Crystal; Case; Theory; Maximum displacement of the membrane atoms [angstrom]; Total magnetic moment [μB]
single HCl on free-standing 1L h-BN (one molecule) with a 13-atom vacancy of the three hexagons about one B, each of the 9 rim atoms bonded to one H; in its physisorption well; r²SCAN+rVV10; 0.25; 0.00